DFT results

crystal  space group  case  theory  substitution energy [eV]
monoclinic Ag5Pt7  Cm, monoclinic  Ga dopant on a Pt site (site 5 of 7), 1 in 21  GGA-PBEsol  -1.3